A surface Co atom (bonded to 9 Co, and to Si of the adsorbate; 0.1 Å below the adsorbate-free surface's top heavy atom) beside reacted SiCl4 (split into Cl2Si (on Co) and 2 × Cl (on Co)) on bare Co(0001) (coverage 1.19 per nm²) was studied in r2SCAN+rVV10 (remark: other products may be lower), where its shortest bond length Co-Co equals 2.36 Å, its longest bond length Co-Co equals 2.52 Å and its bond length Co-Si (to the adsorbate) equals 2.14 Å.